Calculated properties

## c-In₂O₃, substitutional selenium impurity at the oxygen site, overall spin moment 1 μB when the defect charge is +3, 0 μB when it is +2, metastable arrangement when it is +3
hybrid DFT (HSE06) results
remark: it has rearranged away from the named sites; one charge is never the lowest (negative U); such values missed their lab check
structural relaxation energy of the q = +3 state from the atomic positions of the q = +2 state: 0.64 eV
electron–phonon coupling strength (Huang–Rhys factor) in charge state +3, from the geometry of charge state +2: 23
energy of the effective phonon mode at charge +3, 1D configuration coordinate for the +3/+2 transition: 21 meV
structural relaxation energy of the q = +2 state from the atomic positions of the q = +3 state: 0.97 eV
electron–phonon coupling strength (Huang–Rhys factor) in charge state +2, from the geometry of charge state +3: 30
energy of the effective phonon mode at charge +2, 1D configuration coordinate for the +3/+2 transition: 27 meV

## amorphous ternary oxide containing indium and zinc in a mole ratio of 1 to 2, In atom (bonded to 6 O; to 5 O without the defect; 3.39 Å from the defect) at interstitial H (charge -1; as H on metal; nearest metals Zn at 1.8 Å, In at 2.0 Å, In at 2.1 Å, Zn at 2.9 Å and Zn at 2.9 Å)
LAK on r2SCAN geometries results
remark: such values missed their lab check, which had only other elements; a learned potential made the glass; usually not the lowest form at this charge; includes a lasting rearrangement of the glass
C_Q (e²qQ/h) of ¹¹⁵In: -134 MHz

## clean (110) face of SnO₂ in the rutile structure, F atom (in F5Mo; bonded to Mo; F-Mo 1.85 Å) of reacted MoF6 (split into F5Mo (on O and Sn) and F (on Sn)), θ = 0.78 nm⁻²
HSE06 ΔSCF on r2SCAN+rVV10 geometries results
remark: not checked against measurements; other products may be lower; less sure, as electrons probably drifted into a level that the hole pulls down
F 1s binding energy shift relative to F bonded to Mo in gas-phase MoF₆: -1.80 eV

## an O vacancy near the interface of amorphous HfO2 on amorphous Al2O3, 1.9 Å into the amorphous Al2O3 from interface 1, at a site bonded to 3 Al
hybrid DFT (HSE06) results
remark: one site in one model; a metastable level; this method missed its lab check; includes rebonding
E − EV of amorphous HfO₂ for the vertical +1 → 0 transition: 5.05 eV
Franck-Condon shift in the final state of the +1 → 0 charge transition: 1.60 eV
E − EV of amorphous HfO₂ for the vertical 0 → +1 transition: 1.78 eV
Franck-Condon shift in the final state of the 0 → +1 charge transition: 1.67 eV
offset ΔQ of the potential energy minima in the configuration coordinate diagram, +1/0: 2.7 amu^½ Å

## amorphous HfO₂/monolayer WSe₂ stack, O atom (bonded to 3 Hf at 2.03 to 2.18 Å; 2.7 Å from the defect's centre; 6.3 Å into the amorphous HfO2 from the other interface) at interstitial H (charge -1; 6.6 Å into the amorphous HfO2 from the interface) in a stack
HSE06 ΔSCF on HSE06+D3(BJ) geometries results
remark: atoms' shifts narrowly missed their lab check; one small model of the interface; includes a wider rearrangement of the stack
oxygen 1s binding energy minus its average over the interior of the amorphous HfO₂ lacking the defect: -0.11 eV

## wurtzite ZnO, substitutional aluminum impurity at the zinc site next to a substitutional silver impurity at the zinc site, charge +1, spin 1/2, about C1 symmetry, nucleus: Al with 4 O at 1.75 to 1.79 Å, part of the defect, 3.46 Å from the atom with the most spin
PBEsol on HSE06 geometries results
remark: the isotropic part lacks core polarization
isotropic ²⁷Al HFCC: -0.19 MHz
b(²⁷Al) = (A∥ − A_iso)/2: 0.24 MHz

## pristine Rh(111), gain peak (mostly the C-H stretch of CH3 bonded to two Rh; the lower in wavenumber of 2 such) in the infrared difference spectrum (after less before, reacting groups only, field normal to the surface, 20 cm-1 line width) of the step AlMe3 → AlMe2* + Me*, cell area 1.0 nm²
r2SCAN+rVV10 results
remark: such values missed their lab check in r2SCAN+rVV10; the product may have lower forms
harmonic vibrational frequency: 2281 1/cm

## HfS₂ (P-3m1) with 11.1% of the Hf sites occupied by V (1.7×10²¹ cm⁻³), layered bulk, neutral dopants in a periodic supercell, undoped r2SCAN+rVV10 lattice parameters, without SOC
HSE06 on r2SCAN+rVV10 geometries results
remark: not checked against measurements
calculated mean energy of the second-lowest spin-majority V d level within the gap, measured from the valence-band maximum: 1.28 eV
calculated bottom of the second-lowest majority-spin V d level in the gap (above the valence band edge): 1.20 eV
calculated top of the second-lowest majority-spin V d level in the gap (above the valence band edge): 1.30 eV
filling of the second majority-spin V d level in the gap, counted from the bottom: 0.0 %
share on V of the second-lowest majority-spin V d level in the gap: 77 %

## second transition state in the aqueous oxidation of the Si-H bond of Si(OSiH3)2(SiH3)-H (a cluster model of silicon's native oxide) by H2O2 with F⁻, 3 further explicit waters, etchant at 1 mol/L, its parts already together, multistep oxidation; at this point: H-O forms, Si-H breaks, O-O breaks and H transfer
ωB97M-V/SMD//B3LYP-D4 results
Wiberg bond index (WBI) for the Si-H bond to the departing group: 0.57
IAO partial charge of the central Si: 1.30 e
q_IAO(leaving H): -0.21 e

## aluminum substituting for gallium near the interface of amorphous Al₂O₃ on amorphous InGa₃Zn₂O₈, 1.1 Å from interface 1 in a-InGa₃Zn₂O₈, coordinated by 4 O
TASK results
remark: one site in one model; shallow levels aren't counted; includes a wider rearrangement of the stack
charge state stable throughout the band gap of amorphous InGa₃Zn₂O₈: 0.00 e

## amorphous In-Ga-Zn oxide (In:Ga:Zn = 1:2:1), In atom (with a share of the trapped electrons; neighbours O at 2.14, 2.22, 2.27, 2.42 and 2.45 Å; nearest metal Zn at 3.02 Å; 3.4 Å from the defect) at an O vacancy holding one H (charge -1; as H on metal; the missing O was bonded to 2 In, 1 Ga and 1 Zn; nearest metals Zn at 1.9 Å, In at 2.3 Å, In at 2.3 Å, Ga at 2.5 Å and In at 3.4 Å)
DFT (r2SCAN) results
remark: a learned potential made the glass; it may ionize in a larger cell; metals trap two of the electrons, and in HSE06 such forms are almost never as stable as charge +1
sphere-projected s population difference for the same atom (defective minus defect-free): 0.09

## H₃O⁺-assisted hydrolysis of TaO(OH)₂–OTaO(OH)₂ (a cluster mimicking Ta₂O₅) at the Ta–O bond in water, reactants plus 6 explicit H2O, etchant conc. 1 M, hydrolysis route
PBE0-D3(BJ)/SMD//B3LYP-D4 results
remark: this method missed its lab check; includes the metal's uptake of water; the metal may hold too few waters; forms with a further bridge, which can be much lower, were left out
ΔG‡ (Ta–O cleavage, 25 °C, vs. separated reactants): -33.0 kJ mol⁻¹
free energy of the product complex with respect to the isolated reactants at 25 °C: -60.0 kJ mol⁻¹